DFT results

HSE06-D3(BJ)//r2SCAN+rVV10 with a ωB97M-V cluster correction gives the etch step (*O)3Si(OH) + HF(g) + HF(g) → (*O)2SiF(OH) + *OH + HF(g) (HF breaking the Si-O back bond, with a second HF as the proton's relay) on low quartz SiO2(10-10) with 7.6 vicinal silanols per square nanometre (in-plane cell area of 1.31 nm²) (remark: not checked against measurements; a better way to the gas may need less) a desorption energy of the gas-phase product of 0.71 eV.

HSE06-D3(BJ)//r2SCAN+rVV10 predicts that the etch step (*F)(*NH)AlF2 → the surface without it + AlF3(g) (AlF3 leaving; once the site has reacted with 3 HF) on clean (10-10) facet of AlN (in-plane cell area of 0.93 nm²) (remark: not checked against measurements) has a desorption energy of the gas-phase product of 4.11 eV.